crystal  space group  system  functional  remark  substitution energy [eV]
Al3In2PAs4  I-4m2, #119  Sb(As) center (site 1 of 2), on 1 of 12 sublattice sites  r²SCAN  -  0.76
V2LaSi2C  P4/mmm, #123  Al(Si) center, on 1 of 8 sublattice sites  r²SCAN  -  0.70
AlPt2  Pnma, #62  Cd(Al) center, on 1 of 8 sublattice sites  N12  -  2.18
Ni12Gd2As7  P-6, #174  La(Gd) center (18-fold site), on 1 of 4 sublattice sites  SevenNet-0 (machine-learned potential)  -  0.17
Pt2Ge  I4/mmm, #139  Sb(Ge) center, on 1 of 8 sublattice sites  SCAN+rVV10  doubtful: it includes the strain energy of another functional's geometry  0.77
L12 Pd3Ti  -  Li(Pd) center, on 1 of 24 sublattice sites  PET-OMat-S (machine-learned potential)  -  0.76
stannite ZnCu2GeTe4  -  Mg(Cu) center, on 1 of 8 sublattice sites  HSE06  doubtful: it includes the strain energy of another functional's geometry  -0.65
Sn4HfSe10  C2/m, #12  Sb(Se) center (site 4 of 5), on 1 of 20 sublattice sites  r²SCAN+rVV10  doubtful: it includes the strain energy of another functional's geometry  1.76
TlSnCl3 (thallium trichlorostannate)  R-3, #148  In(Sn) center, on 1 of 6 sublattice sites  rVV10  -  0.73
GaCr4AuS8  F-43m, #216  Cd(Au) center, on 1 of 4 sublattice sites  PBEsol  not the ground state  -0.88
InAgNi2  P-3m1, #164  Mg(In) center (6-fold site), on 1 of 9 sublattice sites  N12  doubtful: it includes the strain energy of another functional's geometry  0.52
In3B3P5As  P3m1, #156  Si(B) center (next to 3 As and 1 P), on 1 of 9 sublattice sites  r²SCAN+SOC  -  -0.28
BaCu2O2  I41/amd  Au substituting for Cu, 1 in 12  HSE06  -  0.69
FeIr2Zn  P4/mmm  Al substituting for Zn, 1 in 8  MACE-MPA-0 (machine-learned potential)  -  -1.33
TlPd2Se3  P-3m1, #164  Co(Pd) center (6-fold site), on 1 of 12 sublattice sites  vdW-DF-C09  doubtful: it includes the strain energy of another functional's geometry  0.08
TaK3Se2Po2  Fmm2, #42  Hf(Ta) center, on 1 of 4 sublattice sites  r²SCAN+rVV10  doubtful: it includes the strain energy of another functional's geometry  -0.50